Simulation summary

At the r2SCAN with HSE06 band edges level, Zn-site Ni (Ni_Zn) in ordered Hg0.5Zn0.5S (space group Pmn21) (in the growth that favours it most) (remark: further charges may be stable) shows a defect formation energy ΔHD,q (q = +2, EF = EV) of 1.17 eV, a defect formation energy ΔHD,q (q = +1, EF = EV) of 0.20 eV, a defect formation energy ΔHD,q (q = 0, EF = EV) of 0.38 eV, a defect formation energy ΔHD,q (q = -1, EF = EV) of 1.89 eV and a defect formation energy ΔHD,q (q = -2, EF = EV) of 4.22 eV.
At the r2SCAN+rVV10 with HSE06 band edges level, Ge-site Cr (Cr_Ge) in GeSeS (space group P21/c) (in the growth that favours it most) shows a defect formation energy ΔHD,q (q = +2, EF = EV) of 1.77 eV, a defect formation energy ΔHD,q (q = +1, EF = EV) of 1.19 eV, a defect formation energy ΔHD,q (q = 0, EF = EV) of 1.50 eV, a defect formation energy ΔHD,q (q = -1, EF = EV) of 3.01 eV and a defect formation energy ΔHD,q (q = -2, EF = EV) of 5.84 eV.
According to r2SCAN with HSE06 band edges, Te vacancy in BiGaTeO6 (space group P312) (in the growth that favours it most) has a defect formation energy ΔHD,q (q = +3, EF = EV) of 6.60 eV, a defect formation energy ΔHD,q (q = +1, EF = EV) of 7.90 eV, a defect formation energy ΔHD,q (q = -1, EF = EV) of 9.91 eV, a defect formation energy ΔHD,q (q = -2, EF = EV) of 11.01 eV, a defect formation energy ΔHD,q (q = -3, EF = EV) of 12.41 eV and a defect formation energy ΔHD,q (q = -4, EF = EV) of 13.97 eV.
According to r2SCAN with HSE06 band edges, Sb on Ge's site in Ru2Ge3 (space group Pbcn) (site 8d at 0.07 0.22 0.96, in the growth that favours it most) has a defect formation energy ΔHD,q (q = +1, EF = EV) of 0.29 eV and a defect formation energy ΔHD,q (q = 0, EF = EV) of 1.16 eV.
According to r2SCAN+rVV10 with HSE06 band edges, S-site F (F_S) in BaTeS3 (space group Pnma) (site 8d at 0.12 0.51 0.84, in the growth that favours it most) has a defect formation energy ΔHD,q (q = +1, EF = EV) of 0.14 eV, a defect formation energy ΔHD,q (q = 0, EF = EV) of 1.55 eV and a defect formation energy ΔHD,q (q = -1, EF = EV) of 2.64 eV.
According to r2SCAN with HSE06 band edges, O-site F (F_O) in clinobarylite (BaBe2Si2O7) (site 4b at 0.13 0.73 0.86, in the growth that favours it most) has a defect formation energy ΔHD,q (q = +1, EF = EV) of -3.29 eV, a defect formation energy ΔHD,q (q = 0, EF = EV) of 3.10 eV and a defect formation energy ΔHD,q (q = -1, EF = EV) of 8.48 eV.
At the r2SCAN with HSE06 band edges level, Cd-site Li (Li_Cd) in ordered Mg0.5Cd0.5O (space group Cm) (site 2a at 0.75 0 0.23, in the growth that favours it most) shows a defect formation energy ΔHD,q (q = +1, EF = EV) of 1.43 eV, a defect formation energy ΔHD,q (q = 0, EF = EV) of 1.47 eV and a defect formation energy ΔHD,q (q = -1, EF = EV) of 2.51 eV.
At the r2SCAN with HSE06 band edges level, S vacancy in Zn4P6N12S (space group I-43m) (in equilibrium with the phases into which the crystal would decompose) (remark: further charges may be stable) shows a defect formation energy ΔHD,q (q = +2, EF = EV) of -2.08 eV, a defect formation energy ΔHD,q (q = +1, EF = EV) of 0.84 eV, a defect formation energy ΔHD,q (q = 0, EF = EV) of 3.21 eV, a defect formation energy ΔHD,q (q = -1, EF = EV) of 7.51 eV and a defect formation energy ΔHD,q (q = -2, EF = EV) of 11.67 eV.
According to r2SCAN with HSE06 band edges, Si-site B (B_Si) in beta-MoSi2 (in the growth that favours it most) has a defect formation energy ΔHD,q (q = 0, EF = EV) of 1.29 eV and a defect formation energy ΔHD,q (q = -1, EF = EV) of 1.29 eV.
According to r2SCAN+rVV10 with HSE06 band edges, In vacancy in In7GaP8 (space group F-43m) (site 4a at 0 0 0, in the growth that favours it most) (remark: further charges may be stable) has a defect formation energy ΔHD,q (q = +1, EF = EV) of 1.37 eV, a defect formation energy ΔHD,q (q = 0, EF = EV) of 2.71 eV, a defect formation energy ΔHD,q (q = -1, EF = EV) of 3.92 eV, a defect formation energy ΔHD,q (q = -2, EF = EV) of 5.19 eV and a defect formation energy ΔHD,q (q = -3, EF = EV) of 6.00 eV.
According to r2SCAN+rVV10 with HSE06 band edges, a Hf vacancy (V_Hf) in CdI2-type HfS2 (in the growth that favours it most) has a defect formation energy ΔHD,q (q = -4, EF = EV) of 7.65 eV.
According to r2SCAN with HSE06 band edges, an Ag vacancy (V_Ag) in Ag2P3 (space group C2/m) (site 4h at 0 0.1 0.5, in the growth that favours it most) has a defect formation energy ΔHD,q (q = +1, EF = EV) of 1.34 eV and a defect formation energy ΔHD,q (q = -1, EF = EV) of 1.31 eV.